DFT results

According to r²SCAN+rVV10//rev-vdW-DF2, COOH on F-precovered Mo(110) (10.7 F/nm²) (1.12 nm² surface supercell) (remark: the same calculation in rev-vdW-DF2 missed its lab check on clean surfaces; the layer rearranges into a higher form than its reference, and a lower one may exist; the layer has a lower arrangement that the search missed) has a formation energy (against H2O(g), CH4(g) and H2(g)) of 0.63 eV and a change in adsorption energy from the clean surface (positive if weaker) of 0.02 eV. According to r²SCAN+rVV10//rev-vdW-DF2, the reaction cyclo[CH2CH2CH2CH2CH]* → cyclo[CH2CH2CH2CHCH]* + H* on Ni/Si-terminated NiSi(010) (axes b < a < c) (remark: the same calculation in rev-vdW-DF2 missed its lab check) has an activation barrier from the adsorbed reactant of 1.07 eV. According to transition-state theory on optB88-vdW//r²SCAN+rVV10, the reaction N-H* + HfCp2Me2 → N-Hf(C5H5)2Me* + CH4 (HfCp2Me2 = bis(cyclopentadienyl)dimethylhafnium) at a full inhibitor layer of acetic acid (bound by AcOH + NH2* → C2H3O2* + NH3; 4.3 per nm²) on amorphous Si3N4 with 4.3×10¹⁴ cm⁻² NH2 and 4.3×10¹⁴ cm⁻² NH (10 Pa gas pressure, 1.16 nm² cell) (remark: not checked against measurements; from a constrained structure, not a true saddle; its edge-sharing tetrahedra may be unusually reactive; one patch of a glass that a learned potential made; the slab has a lower form; with estimated vibrations) has a log10 of the net rate per site in s⁻¹, ignoring competing reactions (150 °C) of -13.6, a log10 of the net rate per site in s⁻¹, ignoring competing reactions (250 °C) of -11.6 and a log10 of the net rate per site in s⁻¹, ignoring competing reactions (350 °C) of -10.2. At the DFT-HSE06 level, B on C's site next to N on C's site in 4H-SiC in P63mc (4H polytype, charge +1, spin 1/2, on the hexagonal site of C and the quasi-cubic site of C, about C1 symmetry, nucleus: Si with 3 C at 1.87 to 1.90 Å and 1 B at 2.00 Å, 2.0 Å from the atom with the most spin) (remark: the isotropic part lacks core polarization) shows an isotropic ²⁹Si hyperfine coupling a of -24.6 MHz and an axial ²⁹Si hyperfine coupling b (A∥ = a + 2b) of -21.6 MHz.